Crystal & Symmetry & Method & Remark & Theoretical band gap with spin-orbit coupling [eV] \\
\hline
AsBiLa$_{2}$ & P6$_{3}$/mmc, No. 194 & HSE06 & - & 0.00 \\
Bi$_{4}$EuSr & Amm2, No. 38 & r2SCAN+rVV10 & - & 0.00 \\
BiLu$_{3}$Se$_{2}$ & P$\bar{3}$m1, No. 164 & HSE06 & - & 0.00 \\
Ga$_{3}$Ni$_{12}$W & P4/mmm, No. 123 & r2SCAN & - & 0.00 \\
CoPt$_{5}$Rh$_{2}$ & Fmmm, No. 69 & r2SCAN & - & 0.00 \\
B$_{2}$Ir$_{5}$Y$_{3}$ & P4/mbm, No. 127 & r2SCAN & - & 0.00 \\
Cl$_{8}$Cs$_{4}$NaRb$_{3}$ & R$\bar{3}$m, No. 166 & HSE06 & - & 6.09 \\
Cu$_{2}$RbSb$_{2}$Y & P$\bar{3}$m1, No. 164 & HSE06 & - & 0.00 \\
NbW2Si6 & C222 & r2SCAN & - & 0.00 \\
HgSb$_{2}$ & P$\bar{3}$m1, No. 164 & HSE06 & - & 0.00 \\
Hf2WIn & P4/mmm & r2SCAN & - & 0.00 \\
CdPtSn & R$\bar{3}$m, No. 166 & r2SCAN & - & 0.00 \\
K4NaPu3O12 & Im-3m & r2SCAN & - & 0.36 \\
AgAs$_{2}$AuSr$_{2}$ & P$\bar{6}$m2, No. 187 & HSE06 & - & 0.00 \\
Ca$_{2}$HfSb$_{4}$Zr & P2/m, No. 10 & HSE06 & - & 0.00 \\
Bi$_{2}$LaPd$_{2}$ & P2$_{1}$/m, No. 11 & r2SCAN+rVV10 & - & 0.00 \\
EuFrMnSe$_{3}$ & Cmcm, No. 63 & r2SCAN+rVV10 & - & 0.00 \\
F$_{3}$ORe & P4$_{2}$/mnm, No. 136 & HSE06 & - & 0.00 \\
Au$_{11}$Mn$_{3}$ & C2/m, No. 12 & r2SCAN & - & 0.00 \\
Y2PtAs2 & P63mc & HSE06 & - & 0.00 \\
Mo$_{5}$Ta$_{6}$Ti & Cmmm, No. 65 & r2SCAN & - & 0.00 \\
skutterudite NdRu4Sb12 & - & r2SCAN & 4f levels left out & 0.00 \\
AtSeTa & F$\bar{4}$3m, No. 216 & r2SCAN+rVV10 & - & 0.00 \\
PPdSn & P2$_{1}$/c, No. 14 & HSE06 & - & 0.00 \\